Calculated properties

We ran r2SCAN+rVV10 on the etch step (*CH2)(*O)2SiF + H(g) → (*CH2)(*O)SiF• + *OH (H• breaking the Si-O back bond, from the O side; CH2 in place of one of the site's O neighbours) on α-cristobalite SiO$_{2}$(101) surface with 4.9 single silanols/nm² (lateral cell size: 1.63 nm²) and found that its energy of the highest occupied state of the initial slab, referenced to vacuum is -8.18 eV, its lowest unoccupied level of the slab relative to the vacuum level before reaction is -1.49 eV, its E$_{HOMO}$ − E$_{vac}$ of the slab (after the step, any gaseous product desorbed) is -5.24 eV and its E$_{LUMO}$ of the reacted slab (E$_{vac}$ = 0, any gas product removed) is -2.65 eV.